DFT results

compound; symmetry; method; result
titanium diphosphide; I4/mcm; r²SCAN; "optical reflectivity R at 450 nm 47 %; optical reflectivity R at 550 nm 50 %; optical reflectivity R at 633 nm 48 %; optical reflectivity R at 650 nm 48 %"
CoCa2H5; I4mm; r²SCAN; "NN Co–H separation 1.55 Å; NN Ca–H separation 2.46 Å"